DFT results

Co3Pt2Mn (space group C2/m), uniaxial strain ∥ [010]: -0.75% by DFT-HSE06 (remark: doubtful: the cell isn't fully relaxed) -> density of states within about 0.2 eV of the Fermi level 0.350 states/eV per atom, spin polarisation near the Fermi level -44.64 %, largest spin moment on one atom 4.175 μB, energy relative to the unstrained cell 2.328 meV/atom, uniaxial stress, positive in tension -3.406 GPa
AgNi7 (space group Fm-3m) by DFT-PBEsol -> volume 11 Å³ per atom
Sn2ZnCdCs4 (space group C2/m) by DFT-r2SCAN -> volume 46 Å³ per atom
SnFeLaSrO6 (space group Pc) by r2SCAN+rVV10 (remark: not the ground state) -> largest spin moment on one atom 4.052 μB
orthorhombic lanthanum lutetium oxide, (100) in-plane biaxial strain of -3.6%, no out-of-plane cell relaxation by DFT-r2SCAN (remark: doubtful) -> mean electron effective mass 1.78 electron masses
Bi2Sb4O8BrCl (space group I4/mmm) by DFT-HSE06 -> theoretical smallest direct gap 2.589 eV, hole mass (harmonic mean over directions) 0.727 m_e
Ir4Sb4SeS3 (space group R3) by DFT-PBEsol -> mean electron effective mass 0.69 electron masses
Ni14CoMn (space group Amm2) by DFT-PBEsol -> density of states within about 0.4 eV of the Fermi level 1.458 states/eV per atom, spin polarisation near the Fermi level -50.23 %, largest spin moment on one atom 2.937 μB